Computed values

When an In atom (neighbours O at 2.05, 2.15, 2.21, 2.23 and 2.56 Å; nearest metal Zn at 3.14 Å; 1.99 Å from the defect) with the most spin in its sphere at an O vacancy (charge +1; the missing O was bonded to 2 In and 1 Zn; nearest metals Zn at 1.9 Å, In at 2.0 Å, In at 2.0 Å, Ga at 3.3 Å and Zn at 3.6 Å) in amorphous InGaZnO4 (cooled at 3 K/ps) is calculated with HSE06 on r2SCAN geometries (remark: not checked against measurements; a learned potential made the glass; this method's Ga and In couplings were 30 to 70% too small in two measured radicals; the isotropic part lacks core polarization; this form is never the stable one in HSE06), the A$_{iso}$(¹¹⁵In) is 1550 MHz, the ¹¹⁵In HFCC (smallest-magnitude principal component) is 1505 MHz, the second-strongest principal hyperfine coupling to the indium-115 nucleus is 1509 MHz and the ¹¹⁵In hyperfine coupling tensor principal component (largest in magnitude) is 1635 MHz.